DFT results

DFT (PBE) run on ZrSi2C2Sn (space group Imm2) finished: density = 5.056 g/cm³, mean distance to the nearest neighbour = 2.089 Å, lattice constant a = 3.088 Å, lattice constant b = 3.178 Å, lattice constant c = 19.42 Å, mean distance from the Zr site to its 2 nearest neighbours = 2.834 Å